Computed values

C2H6(a) → 2 CH3(a) over the Al/Rh-terminated RhAl(110) facet / r2SCAN+rVV10//rev-vdW-DF2 (remark: the same calculation in rev-vdW-DF2 missed its lab check) / activation barrier from the adsorbed reactant: 2.46 eV / energy of the transition state relative to the gas-phase reactant: 2.15 eV
gaseous MoCl(OH)⁻, sextet, anion of: chloro(hydroxo)molybdenum / ωB97M-V//ωB97X-D3(BJ) / electronic energy of the quartet relative to the sextet: 0.23 eV
amorphous 1:2:1 indium-gallium-zinc oxide, O atom (bonded to 2 In and 1 Zn at 1.91 to 2.09 Å), defect-free, quenched sample 4 / r2SCAN meta-GGA (remark: such values missed their lab check; a learned potential made the glass) / quadrupole coupling C_Q of ¹⁷O: 5.81 MHz / field-gradient asymmetry η: 0.15
a-SiO2 with an OH site density of 4.1 sites/nm², reaction O-H* + Ru(tmm)(CO)3 → O-Ru(CO)3(tmm·H)* (Ru(tmm)(CO)3 = tricarbonyl(trimethylenemethane)ruthenium) at a full inhibitor layer of (tert-butyl)(dimethylamino)dimethylsilane (bound by SiMe2(tBu)(NMe2) + H* → SiC6H15* + C2H7N; 2.1 per nm²), 1.45 nm² cell, gas at 10 Pa / transition-state theory on r2SCAN+rVV10 (remark: not checked against measurements; from a constrained structure, not a true saddle; one patch of a glass that a learned potential made; the slab has a lower form; with estimated vibrations) / Arrhenius activation energy of the reaction from the adsorbed state (250 °C): 1.64 eV / log10 of the prefactor of the reaction from the adsorbed state in s⁻¹ (250 °C): 11.9 / log10 of the rate constant of the reaction from the adsorbed state in s⁻¹ (250 °C): -3.9 / log10 of the reverse rate constant in s⁻¹ (250 °C): 5.2 / log10 of the forward rate per site in s⁻¹, ignoring the reverse reaction (250 °C): -12.1
zinc-blende aluminum monophosphide, phosphorus-site chlorine (Cl_P), charge +2, no free-carrier scattering, 1e20 defects/cm³, 300 K, relaxation-time approximation / r2SCAN + T-matrix and Boltzmann transport (remark: this method missed its lab check on dopants that give free carriers; the defect's scattering is probably a little low) / phonon frequency (below which 50% of the heat is carried): 3.5 THz / phonon mean free path (below which 50% of the heat is carried): 58 nm
the gas-phase dissociation GeH2(OH)2 → GeH(OH)2 + H / r2SCAN-D4//ωB97X-D3(BJ) (remark: not checked against measurements) / bond dissociation energy at 0 K: 3.33 eV
Hf(OtBu)4 adsorbed on TiN(111), with a full layer of NH in the places of the next N, coverage 0.68 per nm², intact / r2SCAN+rVV10 (remark: not checked against measurements; an idealized termination) / adsorption energy (negative if bound): -1.07 eV
wurtzite AlN with 25% Mg and 12.5% Ta on the cation sublattice, (0001) film at +1% biaxial strain, one quasi-random Al30Mg12Ta6N48 cell / DFT-LDA (remark: not checked against measurements) / static permittivity perpendicular to c (at fixed strain): 9.40 / static permittivity along c (at fixed strain): 12.58
gas-phase ion-pair formation e⁻ + BMe2(OSiH3) → BMe(OSiH3)⁺ + CH3⁻ + e⁻ / B2GP-PLYP-D3(BJ)//ωB97X-D3(BJ) (remark: not checked against measurements) / thermochemical threshold energy at 0 K: 9.78 eV
TiO2 in the rutile structure with Al on 2 of the Ti sites and 1 O site left vacant in 8 formula units, lowest arrangement found, (101) film at -2% biaxial strain, space group P1, the ideal rutile cell's axes / GGA-PBEsol (remark: not checked against measurements) / lattice constant a: 4.502 Å / lattice constant b: 4.458 Å / lattice constant c: 2.964 Å / volume per formula unit: 29.70 Å³ / largest deviation of a cell angle from 90°: 2.2 degrees
BH2Br* on Mo(110) / optB88-vdW//rev-vdW-DF2 (remark: the same calculation in rev-vdW-DF2 missed its lab check; some starts fell apart, so it may be short-lived) / adsorption energy (negative if bound): -2.82 eV / formation energy (against BH3(g), HBr(g) and H2(g)): -3.67 eV
monoclinic ZrO2 (space group P21/c), interstitial N, charge +2, spin 1/2, about C1 symmetry, nucleus: O with 3 Zr at 2.04 to 2.15 Å, 2.56 Å from the atom with the most spin / HSE06 hybrid DFT / principal ¹⁷O hyperfine value (smallest in size): -1.86 MHz / principal ¹⁷O hyperfine value (middle in size): -2.06 MHz / principal ¹⁷O hyperfine value (largest in size): -7.28 MHz / core-polarization part of the isotropic ¹⁷O hyperfine coupling: 1.14 MHz
water-only wet etch step on an oxidized Ge nitride surface (cluster Ge(OH)3-NHGe(OH)3, Ge-N bond hydrolyzed), 3 further explicit waters, in pure water, an alternative to the lowest path found, associative path / ωB97M-V/SMD//B3LYP-D4 (remark: this method missed its lab check) / Gibbs energy barrier at 25 °C (largest rise from the reactants or any minimum reached first): 65.1 kJ/mol
rutile tin(IV) oxide (space group No. 136), hydrogen-nitrogen pair (H_i–N_O), charge +1, spin 1/2, about Cs symmetry, nucleus: N with 3 Sn at 2.10 to 2.13 Å, part of the defect and with the most spin / HSE06 hybrid DFT (remark: a lower, rearranged state exists) / net p spin on the atom (in its PAW sphere): 0.590 electrons
diamond cubic elemental silicon, substitutional niobium (Nb_Si), charge 0, spin 1/2, about D2d symmetry, nucleus: Nb with 4 Si at 2.51 to 2.52 Å, part of the defect and with the most spin / DD-PBE0 on HSE06 geometries (remark: transition-metal guests' couplings missed their lab check; much of the isotropic part may be the PAW potential's error; the PAW potential put a test molecule's isotropic part far off; the orbital term is left out, and may be large) / isotropic ⁹³Nb hyperfine coupling a: -6.21 MHz
formation of [AuI2]⁻ from [AuI(H2O)] and I⁻ in water with release of H2O / ωB97M-V/C-PCM//B3LYP-D4 with no outer waters (remark: the same calculation in ωB97M-V/SMD missed its lab check) / log10 of the binding constant at 25 °C: 13.0